{"formula": "a single O adatom on Cu(111)", "xc": "DFT (PBEsol)", "remark": "the same calculation in r2SCAN+rVV10 missed its lab check on barriers", "hopping diffusion barrier E_hop along the lowest-barrier direction [eV]": 0.400}
{"formula": "Ru self-adatom on Ru(0001) with 25 at.% Pt in the outermost layer", "xc": "r2SCAN+rVV10", "remark": "not checked against measurements; the added element's arrangement is assumed", "hopping diffusion barrier E_hop along the lowest-barrier direction [eV]": 0.849}
{"formula": "a single Co adatom on Mo(100)", "xc": "DFT (PBEsol)", "remark": "the same calculation in r2SCAN+rVV10 missed its lab check on barriers; functionals disagree on its spin", "hopping diffusion barrier E_hop along the lowest-barrier direction [eV]": 1.056, "hopping diffusion barrier along the second easiest direction [eV]": 1.334, "exchange diffusion barrier with a surface atom [eV]": 1.058}